Simulation summary

[DFT-r2SCAN] MoNi2 intermetallic [I4/mmm, No. 139]: near-Fermi-level density of states (DOS, window half-width ≈ 0.2 eV) = 0.965 states/eV per atom, average v_F = 3.383 10⁵ m/s
[DFT-PBEsol] Sc3Cu4Si4 (scandium copper silicide) [C2/m, No. 12], silicon-site germanium (3-fold site), 1 in every 12 substituted: near-Fermi-level density of states (DOS, window half-width ≈ 0.4 eV) = 0.264 states/eV per atom
[DFT (LDA)] MnGaGe (manganese gallium germanide) [P4/nmm, No. 129]: theoretical band gap = 0.00 eV
[DFT-HSE06] Sr3AsP [P3m1]: theoretical band gap = 1.20 eV
[HISS] (10-10) 2H delafossite AgAlO2 surface, 12.5 Å thin film: E_vac − E_VBM = 6.28 eV
[DFT-r2SCAN] (100) Ag2Te2Se surface [C2/m, No. 12], 6.9 Å thin film: near-Fermi-level density of states (DOS, window half-width ≈ 0.2 eV) = 0.636 states/eV per atom
[DFT-HSE06] TaV2Ru intermetallic [F-43m, No. 216], (110) facet, 8.6 Å thin film (remark: doubtful: it includes the strain energy of another functional's geometry): specific surface energy = 2.96 J/m^2
[BEEF-vdW] LaCoNiP2 (lanthanum cobalt nickel phosphide) [I-4m2, No. 119], (100) facet, 5.7 Å thin film: work function = 3.66 eV
[DFT-r2SCAN] Sr2Au3Ga4Sb (strontium gold gallium antimonide) [C222, No. 21]: a-axis lattice constant = 6.342 Å, b = 6.396 Å, lattice constant c = 11.00 Å
[DFT-r2SCAN] (100) Sr2Cu2ZnO2S2 surface [I4/mmm, No. 139], 7.9 Å thin film: electron affinity = 3.08 eV
[DFT-r2SCAN] Zr3PtNi2Zn3 intermetallic [P-62m, No. 189], (10-10) facet, 12.0 Å thin film: specific surface energy = 2.18 J/m^2
[DFT-r2SCAN] Ni4Au2Sn7, (001) film, about 8 Å thick (on the ordered crystal's own axes), with In for the outermost Sn: theoretical band gap = 0.00 eV
[BEEF-vdW] WV2O6 (tungsten vanadium oxide) [P42/mnm, No. 136], (001) facet, 17.2 Å thin film (remark: doubtful: the cells may differ in a second way, such as a distortion that only some of them made, so their differences needn't come from the stated change): magnetization M = 0.15 μB per atom
[DFT-PBEsol] GaAlAsSb [Cm], Ge substituting for Ga (site 1 of 3), 1 in 9 (remark: doubtful): energy of substitution = 0.96 eV
[DFT-PBEsol] CsRbH2 (cesium rubidium hydride) [Cmmm, No. 65], neutral cesium on the rubidium site, referenced to the elemental phases, 32 atoms per supercell, biaxial ε_∥ = +1.2% in (110): formation energy E_f = -0.08 eV
[DFT-PBEsol] Ga2GeBi [I-42d], neutral Ge vacancy, 32-atom cell, from the pure elements: formation energy E_f = 1.47 eV
[HSEsol] GaAl2As3 (gallium aluminum arsenide) [Cmc21, No. 36], (110) facet, 12.0 Å thin film: theoretical minimum direct band gap = 2.214 eV
[DFT-HSE06] Mg2Pb3S5 [C2/m], neutral Pb vacancy (site 2 of 2), 40-atom cell, from the pure elements (remark: doubtful: it includes the strain energy of another functional's geometry): formation energy E_f = 2.45 eV
[MACE-MPA-0 (machine-learned potential)] CaPdNi2 intermetallic [R-3m, No. 166], neutral calcium vacancy defect (6-fold site), 36-atom simulation cell, with respect to the elemental phases: formation energy E_f = 3.43 eV
[r²SCAN+D3(BJ)] RuPt5 intermetallic [P4/mmm, No. 123]: volume = 14.8 Å³ per atom
[DFT-HSE06] RhMnSe4 (rhodium manganese selenide) [P2/m, No. 10]: largest single-site spin moment (m_max) = 3.714 μB
[HSE06+D3(BJ)] Hf4S4SeTe3 [P3m1, No. 156], hafnium-site yttrium (next to 3 S and 3 Se), 1 in every 12 substituted: near-Fermi-level density of states (DOS, window half-width ≈ 0.4 eV) = 0.119 states/eV per atom
[HSE03] ZnV2O4 (zinc vanadium oxide) [R3m, No. 160], neutral oxygen vacancy defect (site 2 of 4), 28-atom simulation cell (remark: doubtful): theoretical largest E_g near the Fermi energy = 1.257 eV
[DFT-r2SCAN] Ti6IrPd intermetallic [Pm-3, No. 200], iridium-site copper, 1 in every 4 substituted: near-Fermi-level density of states (DOS, window half-width ≈ 0.4 eV) = 1.255 states/eV per atom